{"compound": "Mo(111) with one Mo atom 2.5 Å below the surface replaced by F", "system": "F relaxes off the site", "method": "r²SCAN+rVV10 on rescaled rev-vdW-DF2 geometries", "remark": "the same calculation in rev-vdW-DF2 missed its lab check on pure metals; a host atom moved far off its site; metastable, as a structure with a displaced host atom lies over 1 eV lower", "substitution energy (F taken from gaseous HF minus ½ H2, Mo returned to solid Mo) [eV]": 3.46, "segregation energy (from the like site 5.2 Å deep, negative if this site is favored) [eV]": -0.38}
{"compound": "single Ni-for-Cu substitution in the uppermost atomic plane of Cu(110)", "method": "BEEF-vdW on rescaled rev-vdW-DF2 geometries", "remark": "the same calculation in rev-vdW-DF2 missed its lab check on pure metals", "substitution energy (Ni taken from ferromagnetic solid Ni, Cu returned to solid Cu) [eV]": 0.41, "segregation energy (from the like site 3.7 Å deep, negative if this site is favored) [eV]": 0.46}
{"compound": "single C-for-Si substitution in the terminating Si plane of ZrSi2(021)", "system": "axes c < a < b", "method": "RPBE on rescaled rev-vdW-DF2 geometries", "remark": "the same calculation in rev-vdW-DF2 missed its lab check on pure metals", "substitution energy (C taken from gaseous CH4 minus 2 H2, Si returned to solid Si) [eV]": 2.54, "segregation energy (from the like site 5.6 Å deep, negative if this site is favored) [eV]": -0.79}
{"compound": "Si-terminated (112) slab of tetragonal MoSi2 with F substituted at one Si site 2.5 Å below the surface", "method": "rev-vdW-DF2", "remark": "this method missed its lab check on pure metals", "substitution energy (F taken from gaseous HF minus ½ H2, Si returned to solid Si) [eV]": 3.08, "segregation energy (from the like site 4.4 Å deep, negative if this site is favored) [eV]": -0.27}